First-principles data

unsupported 4-cation-layer (100) slab cleaved from ferroelectric o-Hf<sub>0.5</sub>Zr<sub>0.5</sub>O<sub>2</sub> (Pca21), polar axis c, Hf and Zr in alternate planes, in-plane lattice relaxed, with areas as cut, bare, faces named by its polarization as cut
functional: HSE06 on r2SCAN+rVV10 geometries
remark: not checked against measurements; the film left that phase as it relaxed, and what it became depends on the search
surface excess energy per unit area relative to the parent crystal, averaged over both sides: 0.920 J/m²
energy above the bulk monoclinic (P21/c) polymorph: 432.8 meV per cation
vacuum level difference between the polar faces (positive minus negative): 0.01 eV